DFT results

formula; system; method; remark; result
SiCl2 adsorbed on hydroxylated monoclinic ZrO2(-111) with 4.5 × 10¹⁴ bridging OH per cm²; non-dissociative adsorption, θ = 0.75 nm⁻²; HSE06-D3//r2SCAN+rVV10; "not checked against measurements; a bond of the surface opens"; adsorption energy (negative if bound) -2.90 eV
N2 adsorbate on a fluorinated α-Al2O3(0001) slab, 15.3 bridging F atoms/nm²; non-dissociative adsorption, θ = 0.73 nm⁻²; r2SCAN+rVV10; not checked against measurements; adsorption energy (negative if bound) -0.10 eV
imidazole adsorbed on amorphous SiO2 with 4.1 F per nm²; non-dissociative adsorption, θ = 0.69 nm⁻²; ωB97M-V//r2SCAN+rVV10; "not checked against measurements; distant slab atoms move, so it may depend on the cell's size; one small patch, and a learned potential made the glass; the surface is metastable, as it has a lower form"; adsorption energy (negative if bound) -1.20 eV
dicobalt hexacarbonyl tert-butylacetylene adsorbed on bare Mo(110); non-dissociative adsorption, θ = 0.65 nm⁻²; r2SCAN+rVV10; "this method missed its lab check; partly dissociated, with a bond stretched by over 18%"; adsorption energy (negative if bound) -9.26 eV
Ru(CH3)Cp(CO)2 adsorbed on Ru(0001); -; rev-vdW-DF2; this method missed its lab check; "adsorption energy (negative if bound) -2.83 eV; formation energy (against Ru(s), CH4(g), H2O(g) and H2(g)) 7.72 eV"
TiBr4 adsorbed on hydroxylated anatase TiO2(001) with 4.7 × 10¹⁴ terminal OH per cm²; non-dissociative adsorption, θ = 0.78 nm⁻²; ωB97M-V//r2SCAN+rVV10; "not checked against measurements; the real surface's reconstruction is left out"; adsorption energy (negative if bound) -1.06 eV
ZnCl2 adsorbed on Rh(111); -; rev-vdW-DF2; "this method missed its lab check; some starts fell apart, so it may be short-lived"; "adsorption energy (negative if bound) -1.86 eV; formation energy (against Zn(s), HCl(g) and H2(g)) -2.65 eV"
BuPO3H2 adsorbed on bare TiN(100); non-dissociative adsorption, θ = 0.56 nm⁻²; rev-vdW-DF2; "the same calculation in r2SCAN+rVV10 missed its lab check; at best metastable, as a reacted form is lower in r2SCAN+rVV10"; adsorption energy (negative if bound) -1.49 eV